Calculated properties

crystal	space group	case	theory	result
YRuSn3	I4mm	-	GGA-PBEsol	elastic constant C33 126.4 GPa; elastic constant C44 6.14 GPa; Poisson's ratio (Hill average) 0.420; longitudinal speed of sound in a polycrystal 3.765 km/s; transverse speed of sound in a polycrystal 1.398 km/s; elastic Debye temperature 164.3 K
monoclinic Bi2O4Zn	C2/m	Ge_Bi, 1 in 8	r2SCAN+rVV10	net spin moment of the cell 1 μB; largest spin moment on one atom 0.156 μB
LaYO3	P-6m2	Ba substituting for La, 1 in 6	GGA-PBEsol	substitution energy 3.97 eV
TiHf2TaSe8	C2/m	-	r2SCAN+D3(BJ)	formation energy -1.31 eV/atom